Computed values

amorphous In-Ga-Zn oxide (In:Ga:Zn = 2:3:1), O atom (bonded to 3 Ga; 2.45 Å from the defect) at interstitial H (charge +1; as a hydroxyl; nearest metals Ga at 2.4 Å, Ga at 2.7 Å, In at 2.7 Å, Zn at 2.8 Å and Ga at 2.9 Å); LAK on r2SCAN geometries (remark: such values missed their lab check; a learned potential made the glass); ¹⁷O quadrupolar coupling constant C_Q: 5.04 MHz
amorphous Ga-Zn oxide (Ga:Zn = 2:1), O atom (bonded to 3 Ga and 1 Zn at 1.90 to 2.16 Å), defect-free, quenched sample 2; r2SCAN with semicore states (remark: such values missed their lab check; a learned potential made the glass); ¹⁷O quadrupolar coupling constant C_Q: -1.90 MHz
amorphous GaZnO_x (Ga/Zn = 1/1), O atom (bonded to 1 Ga and 3 Zn; to 1 Ga and 2 Zn without the defect; 2.68 Å from the defect) at an O vacancy holding one H (charge -1; as H on metal; the missing O was bonded to 2 Ga and 1 Zn; nearest metals Ga at 1.9 Å, Zn at 1.9 Å, Ga at 2.4 Å, Zn at 3.2 Å and Ga at 3.3 Å); r2SCAN (remark: such values missed their lab check; a learned potential made the glass; metals trap two of the electrons, and in HSE06 such forms are almost never as stable as charge +1); ¹⁷O quadrupolar coupling constant C_Q: 2.46 MHz; quadrupolar asymmetry parameter ηQ: 0.85
InGaZnO4 (amorphous, low density, 4.75 g/cm³), O atom (bonded to 1 In, 1 Ga and 1 Zn at 1.78 to 2.13 Å), defect-free quenched configuration #6; HSE06 on r2SCAN geometries (remark: such values missed their lab check; a learned potential made the glass); ¹⁷O quadrupolar coupling constant C_Q: 5.38 MHz
amorphous In-Ga-Zn oxide (In:Ga:Zn = 3:1:2), O atom (bonded to 1 Ga and 3 Zn; 3.00 Å from the defect) at an O vacancy (charge +2; the missing O was bonded to 1 In, 1 Ga and 2 Zn; nearest metals Ga at 1.9 Å, In at 2.4 Å, Zn at 2.4 Å, Zn at 2.9 Å and Zn at 3.0 Å); r2SCAN (remark: such values missed their lab check; a learned potential made the glass; includes a lasting rearrangement of the glass); ¹⁷O quadrupolar coupling constant C_Q: 3.64 MHz; quadrupolar asymmetry parameter ηQ: 0.61
amorphous In-Ga-Zn oxide (In:Ga:Zn = 1:1:4), O atom (bonded to 2 Ga and 1 Zn; 3.18 Å from the defect) at an O vacancy holding two H (charge 0; as two H on metals; the missing O was bonded to 1 In and 3 Zn; nearest metals Zn at 1.9 Å, Zn at 2.1 Å, Zn at 2.3 Å, In at 2.6 Å and Zn at 3.1 Å); LAK on r2SCAN geometries (remark: such values missed their lab check; a learned potential made the glass); ¹⁷O quadrupolar coupling constant C_Q: 5.37 MHz
amorphous InGaZnO_x (In/Ga/Zn molar ratio 2/1/2), O atom (bonded to 1 In, 1 Ga and 1 Zn; 3.54 Å from the defect) at interstitial H (charge -1; as H on metal; nearest metals Zn at 1.7 Å, In at 1.8 Å, In at 2.4 Å, In at 3.1 Å and Zn at 3.6 Å); HSE06 on r2SCAN geometries (remark: such values missed their lab check; a learned potential made the glass; usually not the lowest form at this charge); ¹⁷O quadrupolar coupling constant C_Q: 5.50 MHz
amorphous InGaZnO_x (In/Ga/Zn molar ratio 10/1/1), O atom (bonded to 4 In; 3.58 Å from the defect) at an O vacancy (charge 0; the missing O was bonded to 4 In; nearest metals In at 1.7 Å, In at 2.3 Å, In at 2.6 Å, In at 2.7 Å and Ga at 3.4 Å); HSE06 on r2SCAN geometries (remark: such values missed their lab check; a learned potential made the glass; it may ionize in a larger cell); ¹⁷O quadrupolar coupling constant C_Q: 2.43 MHz
amorphous InGaZnO_x (In/Ga/Zn molar ratio 5/1/3), O atom (bonded to 3 In and 1 Zn at 1.94 to 2.31 Å), defect-free quenched configuration #4; LAK on r2SCAN geometries (remark: such values missed their lab check; a learned potential made the glass); ¹⁷O quadrupolar coupling constant C_Q: 2.51 MHz
amorphous InGaO_x (In/Ga = 1/5), O atom (bonded to 2 In and 1 Ga; 2.77 Å from the defect) at an O vacancy holding two H (charge 0; as two H on metals; the missing O was bonded to 1 In and 3 Ga; nearest metals Ga at 2.1 Å, Ga at 2.1 Å, In at 2.3 Å, Ga at 2.8 Å and In at 3.5 Å); r2SCAN (remark: such values missed their lab check; a learned potential made the glass); ¹⁷O quadrupolar coupling constant C_Q: 4.91 MHz; quadrupolar asymmetry parameter ηQ: 0.50
amorphous InGaZnO_x (In/Ga/Zn molar ratio 2/2/1), O atom (bonded to 1 In and 2 Ga; 3.74 Å from the defect) at interstitial H (charge -1; as H on metal; nearest metals Ga at 1.8 Å, In at 1.9 Å, Ga at 2.8 Å, In at 3.1 Å and In at 3.3 Å); LAK on r2SCAN geometries (remark: such values missed their lab check; a learned potential made the glass; usually not the lowest form at this charge); ¹⁷O quadrupolar coupling constant C_Q: 5.23 MHz
amorphous InGaZnO_x (In/Ga/Zn molar ratio 1/2/1), O atom (bonded to 3 Ga at 1.87 to 2.00 Å), defect-free quenched configuration #3; r2SCAN (remark: such values missed their lab check; a learned potential made the glass); ¹⁷O quadrupolar coupling constant C_Q: 5.80 MHz; quadrupolar asymmetry parameter ηQ: 0.15
amorphous Ga2O3, O atom (bonded to 3 Ga; 3.47 Å from the defect) at an O vacancy (charge 0; the missing O was bonded to 3 Ga; nearest metals Ga at 1.5 Å, Ga at 1.7 Å, Ga at 2.0 Å, Ga at 2.8 Å and Ga at 3.1 Å); LAK on r2SCAN geometries (remark: such values missed their lab check; a learned potential made the glass); ¹⁷O quadrupolar coupling constant C_Q: -4.15 MHz
amorphous In2O3, O atom (bonded to 3 In at 2.08 to 2.20 Å) (the lower in coupling of 2 such), defect-free, quenched sample 1; r2SCAN with semicore states (remark: such values missed their lab check; a learned potential made the glass); ¹⁷O quadrupolar coupling constant C_Q: 2.81 MHz
amorphous InGaZnO_x (In/Ga/Zn molar ratio 1/3/2), O atom (bonded to 1 In, 1 Ga and 1 Zn; 2.99 Å from the defect) at an O vacancy (charge 0; the missing O was bonded to 2 In, 1 Ga and 1 Zn; nearest metals In at 1.4 Å, Ga at 1.6 Å, In at 2.5 Å, Zn at 2.6 Å and Ga at 3.7 Å); HSE06 on r2SCAN geometries (remark: such values missed their lab check; a learned potential made the glass); ¹⁷O quadrupolar coupling constant C_Q: 5.61 MHz
amorphous InGaZnO_x (In/Ga/Zn molar ratio 1/3/6), O atom (bonded to 1 Ga and 2 Zn at 1.80 to 1.96 Å), defect-free quenched configuration #1; HSE06 on r2SCAN geometries (remark: such values missed their lab check; a learned potential made the glass); ¹⁷O quadrupolar coupling constant C_Q: 4.69 MHz
amorphous InGaZnO_x (In/Ga/Zn molar ratio 2/1/1), O atom (bonded to 2 In, 1 Ga and 1 Zn; 2.95 Å from the defect) at interstitial H (charge -1; as H on metal; nearest metals In at 1.8 Å, In at 1.9 Å, Ga at 2.8 Å, In at 3.4 Å and Ga at 3.5 Å); LAK on r2SCAN geometries (remark: such values missed their lab check; a learned potential made the glass; usually not the lowest form at this charge); ¹⁷O quadrupolar coupling constant C_Q: -1.98 MHz
amorphous InGaO_x (In/Ga = 3/1), O atom (bonded to 3 In at 2.07 to 2.13 Å), defect-free quenched configuration #4; r2SCAN with semicore states (remark: such values missed their lab check; a learned potential made the glass); ¹⁷O quadrupolar coupling constant C_Q: 5.89 MHz
amorphous InZnO_x (In/Zn = 1/1), O atom (bonded to 4 In; 1.66 Å from the defect) at interstitial H (charge +1; as a hydroxyl; nearest metals Zn at 2.4 Å, In at 2.5 Å, Zn at 2.6 Å, In at 2.6 Å and In at 2.7 Å); HSE06 on r2SCAN geometries (remark: such values missed their lab check; a learned potential made the glass; the sign means little, as η is near 1); ¹⁷O quadrupolar coupling constant C_Q: -1.34 MHz
amorphous In-Ga-Zn oxide (In:Ga:Zn = 5:1:6), O atom (bonded to 2 In and 2 Zn; 3.76 Å from the defect) at interstitial H (charge +1; as a hydroxyl; nearest metals Zn at 2.6 Å, In at 2.7 Å, In at 2.7 Å, In at 2.9 Å and Zn at 2.9 Å); LAK on r2SCAN geometries (remark: such values missed their lab check; a learned potential made the glass); ¹⁷O quadrupolar coupling constant C_Q: 2.44 MHz
amorphous InGaZnO_x (In/Ga/Zn molar ratio 2/1/3), O atom (bonded to 3 In; to 4 In without the defect; 3.79 Å from the defect) at interstitial H (charge -1; as a hydroxyl; nearest metals Ga at 2.4 Å, Zn at 2.5 Å, Zn at 2.5 Å, In at 2.5 Å and Zn at 2.6 Å); HSE06 on r2SCAN geometries (remark: such values missed their lab check; a learned potential made the glass; it may ionize in a larger cell; metals trap two of the electrons, and in HSE06 such forms are almost never as stable as charge +1; includes a lasting rearrangement of the glass); ¹⁷O quadrupolar coupling constant C_Q: 3.94 MHz
amorphous InGaO_x (In/Ga = 2/1), O atom (bonded to 3 In and 1 Ga; to 2 In and 1 Ga without the defect; 2.93 Å from the defect) at an O vacancy holding one H (charge -1; as H on metal; the missing O was bonded to 3 In and 1 Ga; nearest metals In at 1.7 Å, Ga at 2.2 Å, In at 2.2 Å, Ga at 2.5 Å and Ga at 3.5 Å); r2SCAN (remark: such values missed their lab check; a learned potential made the glass; metals trap two of the electrons, and in HSE06 such forms are almost never as stable as charge +1); ¹⁷O quadrupolar coupling constant C_Q: 3.97 MHz; quadrupolar asymmetry parameter ηQ: 0.11
amorphous InZnO_x (In/Zn = 1/5), O atom (bonded to 4 Zn at 1.91 to 1.98 Å), defect-free quenched configuration #2; LAK on r2SCAN geometries (remark: such values missed their lab check; a learned potential made the glass; the sign means little, as η is near 1); ¹⁷O quadrupolar coupling constant C_Q: -1.75 MHz
amorphous InGaZnO_x (In/Ga/Zn molar ratio 1/1/2), O atom (bonded to 3 In and 1 Zn at 2.03 to 2.33 Å), defect-free quenched configuration #4; HSE06 on r2SCAN geometries (remark: such values missed their lab check; a learned potential made the glass); ¹⁷O quadrupolar coupling constant C_Q: -3.62 MHz
amorphous InGaZnO_x (In/Ga/Zn molar ratio 4/2/3), O atom (bonded to 2 In and 1 Zn; 3.30 Å from the defect) at interstitial H (charge +1; as a hydroxyl; nearest metals Ga at 2.5 Å, In at 2.5 Å, In at 2.6 Å, Ga at 2.7 Å and In at 2.8 Å); HSE06 on r2SCAN geometries (remark: such values missed their lab check; a learned potential made the glass); ¹⁷O quadrupolar coupling constant C_Q: 3.84 MHz
amorphous InGaO_x (In/Ga = 1/2), O atom (bonded to 1 In and 2 Ga; to 2 In and 2 Ga without the defect; 3.77 Å from the defect) at an O vacancy holding two H (charge +2; as one H on metal and a hydroxyl; the missing O was bonded to 1 In and 2 Ga; nearest metals Ga at 1.8 Å, In at 2.1 Å, Ga at 2.2 Å, In at 3.3 Å and Ga at 3.6 Å); r2SCAN (remark: such values missed their lab check; a learned potential made the glass; the structure isn't a minimum in HSE06); ¹⁷O quadrupolar coupling constant C_Q: 4.32 MHz; quadrupolar asymmetry parameter ηQ: 0.46
amorphous InZnO_x (In/Zn = 1/2), O atom (bonded to 1 In and 3 Zn; 3.67 Å from the defect) at an O vacancy (charge +2; the missing O was bonded to 3 In and 2 Zn; nearest metals Zn at 2.2 Å, In at 2.4 Å, In at 2.4 Å, Zn at 2.4 Å and In at 2.6 Å); LAK on r2SCAN geometries (remark: such values missed their lab check; a learned potential made the glass); ¹⁷O quadrupolar coupling constant C_Q: 2.14 MHz
amorphous Ga-Zn oxide (Ga:Zn = 5:1), O atom (bonded to 2 Ga and 1 Zn; 3.89 Å from the defect) at an O vacancy holding two H (charge 0; as two H on metals; the missing O was bonded to 3 Ga; nearest metals Ga at 1.6 Å, Ga at 2.0 Å, Ga at 2.1 Å, Ga at 3.5 Å and Ga at 3.5 Å); r2SCAN (remark: such values missed their lab check; a learned potential made the glass); ¹⁷O quadrupolar coupling constant C_Q: 4.97 MHz; quadrupolar asymmetry parameter ηQ: 0.20
amorphous InZnO_x (In/Zn = 2/1), O atom (bonded to 2 In and 2 Zn; 3.47 Å from the defect) at interstitial H (charge -1; as a hydroxyl; nearest metals Zn at 2.6 Å, In at 2.7 Å, In at 2.8 Å, Zn at 2.9 Å and In at 3.1 Å); LAK on r2SCAN geometries (remark: such values missed their lab check; a learned potential made the glass; it may ionize in a larger cell; metals trap two of the electrons, and in HSE06 such forms are almost never as stable as charge +1); ¹⁷O quadrupolar coupling constant C_Q: 2.97 MHz